DFT results

DFT-HSE06 predicts that an Al₈RhIr₂(001) slab in #71 (11.4 Å film) has an electron work function of 4.72 eV.